substitutional V on the Ta site in amorphous Ir$_{45}$Ta$_{55}$, mean over sites by r2SCAN (remark: this method missed its lab check; a learned potential made the glass; only 2 sites gave a value; sites were chosen for an easy hop of the host's atom) => vacancy-hop activation energy relative to Ta self-diffusion (migration barrier difference minus binding energy) 0.68 eV
hydroxylated monoclinic HfO$_2$($\bar{1}$11) surface (2.3 terminal OH/nm², 2.3 bridging OH/nm²), surface O atom (bonded to Hf, and to Ta of the adsorbate; accepting an H bond from O; level with the adsorbate-free surface's top heavy atom) beside the adsorbed product of the step O-H* + Ta(NtBu)(NEt2)3 → O-Ta(NtBu)(NEt2)2* + HNEt2, coverage 0.76 per nm² by HSE06 ΔSCF on r²SCAN+rVV10 geometries (remark: its lab check passed, but had no case like this; the product may have lower forms) => E$_B$(O 1s) (adsorbate-free surface E$_{vac}$ = 0, calibrated to one experimental line) 535.30 eV, O 1s binding energy shift relative to the substrate peak 0.11 eV
amorphous indium silicon oxide (In:Si = 14:1 in atomic ratio) with interstitial hydrogen, mean over samples by r2SCAN (remark: a learned potential made the glass; not checked against measurements; the RPA puts such levels lower in energy) => E$_{CBM}$ − ε(+1/-1) for the lowest-energy site at each q (hydride only at q = -1) -1.47 eV
O on N's site with added H near the interface of Al2O3 on GaN(0001), 4.1 Å into the GaN from interface 1, the Ga face, (0001), of GaN against Al2O3 by HSE06 (remark: one site in one model; the passivant doesn't stay bonded at the defect; its depth differs with its charge) => M$_{tot}$ (spin) for charge state +2 0.00 μ_B
amorphous 1:4:1 indium-gallium-zinc oxide, O atom (bonded to 2 In, 1 Ga and 1 Zn at 1.87 to 2.34 Å), defect-free, quenched sample 6 by HSE06 on r²SCAN geometries (remark: such values missed their lab check; a learned potential made the glass; the sign means little, as η is near 1) => C_Q(¹⁷O) 2.73 MHz
hexagonal AlTi$_2$N (P6$_3$/mmc), Sn substitutional on Al by optB86b-vdW on r²SCAN geometries (remark: not checked against measurements) => dissolution energy of Sn with elemental bulk Sn and Al as reference states 0.04 eV
w-aluminum nitride, Ru substitutional on Al, charge +2, spin 1/2, about Cs symmetry, nucleus: N with 3 Al at 1.95 to 1.96 Å and 1 Ru at 1.96 Å, 1.96 Å from the atom with the most spin by HSE06 => ¹⁴N isotropic hyperfine coupling constant 0.07 MHz, nitrogen-14 anisotropic hyperfine parameter (A∥ − a)/2 4.02 MHz, ¹⁴N nuclear quadrupole coupling constant 2.63 MHz, asymmetry parameter of the electric-field-gradient (EFG) tensor 0.52, Voronoi spin population of the atom 0.052 electrons, PAW-sphere s spin population of the atom 0.001 electrons
wurtzite gallium nitride, Ru substitutional on Ga, charge 0, spin 1/2, about Cs symmetry, nucleus: Ga with 4 N at 1.93 to 1.96 Å, 6.39 Å from the atom with the most spin, mean of 2 alike by HSE06 => ⁶⁹Ga quadrupole coupling constant 3.78 MHz, asymmetry parameter of the electric-field-gradient (EFG) tensor 0.27, Voronoi spin population of the atom 0.001 electrons, p-projected spin magnetization within the atom's PAW sphere 0.001 electrons
Si(111), with one OH on each top Si atom, ordered monolayer of the silanetriol C4H12O3Si (O-H* + R-Si(OH)3 → O-Si(OH)2R* + H2O, R = butyl), 3.13 molecules per nm², 2 per cell by rev-vdW-DF2 (remark: this kind of calculation missed its lab check; such changes were mostly too negative; the silanes aren't cross-linked) => Φ$_{coated}$ − Φ$_{uncoated}$ (step in E$_{vac}$ at zero band bending) 0.73 eV
reaction Ru(CH3)(Cp)* → Ru(CH3)* + (Cp)* on Ru(0001) by harmonic transition-state theory on RPBE//rev-vdW-DF2 (remark: an adsorbate's ring lies on the surface, and has nearly left its metal; DFT didn't follow the whole path) => log10 of the forward rate coefficient in s⁻¹ at 200 °C 8.9, log10 of the forward rate coefficient in s⁻¹ at 300 °C 9.6, log10 of the forward rate coefficient in s⁻¹ at 400 °C 10.2
hexagonal osmium (Os) (P6$_3$/mmc), vacancy-assisted Sb migration, on Os's site, paired with a vacancy of Os by optB86b-vdW on r²SCAN geometries (remark: not checked against measurements) => migration energy in the (001) plane 3.36 eV, upper bound on the migration barrier for three-dimensional diffusion 3.49 eV, highest transition-state energy among the impurity hops, referenced to the ground-state impurity–vacancy complex 0.96 eV, binding energy of the solute–vacancy pair (positive values mean binding) 0.97 eV
SiF$_3$-Si(SiH$_3$)$_2$GeH$_3$ as a SiGe cluster model, Si-Si bond oxidized by HO$_2$⁻(aq), 3 further explicit waters, etchant at 1 mol/L, multistep oxidation by B3LYP-D4/C-PCM (remark: this method missed its lab check) => ΔG at 25 °C from the lower to the upper of the two points defining the ωB97M-V barrier 22.5 kJ mol⁻¹
isolated Zr adatom at the A step of stepped Cu(111) (square microfacet) by transition-state theory on RPBE with r²SCAN+rVV10's prefactor (remark: the same calculation in r2SCAN+rVV10 missed its lab check on barriers; the adatom is metastable, as it's lower once it enters or rearranges the surface; only a scale, as the barrier is under 3 kT) => single-path rate of terrace migration by hopping at 25 °C 3.1e+11 s⁻¹, single-path rate of terrace migration by hopping at 100 °C 4.4e+11 s⁻¹, single-path rate of terrace migration by hopping at 250 °C 6.4e+11 s⁻¹, single-path rate of terrace migration by hopping at 400 °C 7.9e+11 s⁻¹
Si DB with Si_2O backbonding near the HfO$_2$/Si(001) interface, 0.6 Å into the Si from interface 2, the lower (001) face of Si against HfO2, total charge 0, reaction: among the atoms of Si-F + H2O, a step that breaks Si-F, Hf-O, O-Hf, Hf-O and O-H and forms Si-O, O-Hf, O-H, Hf-F and Hf-O by HSE06 (remark: one path at one site in one model; an end point may not be fully relaxed; not checked against measurements) => ΔE$_{IS}$ relative to a lone neutral passivated DB and H$_2$O gas -0.78 eV
Ca:ZrO$_2$ in the antipolar Pbca phase, 6.25 cation% Ca, with compensating V_O on 3.12% of O sites, clamped to the polar phase's (111) plane at 0% biaxial strain, in its own lowest orientation, one quasi-random Zr30Ca2O62 cell by HSE06 on r²SCAN+rVV10 geometries (remark: not checked against measurements; the polar phase is strongly distorted) => ΔE$_{HOMO}$ relative to the polar Pca2_1 film, aligned at the anions -0.14 eV, CBM relative to the polar Pca21 film's CBM, anion-aligned -0.36 eV
α-alumina (R$\bar{3}$c), Cl–Zr complex ($\mathrm{Cl_{O}}$–$\mathrm{Zr_{Al}}$), in its lowest form at each charge by r2SCAN (remark: the pair may not be bound; not checked against measurements) => double donor level (+2/+1) above E$_v$ 4.74 eV, linear pressure coefficient of ε(+2/+1) − E$_{VBM}$ 7 meV/GPa, pressure coefficient of E$_C$ − ε(+2/+1) 43 meV/GPa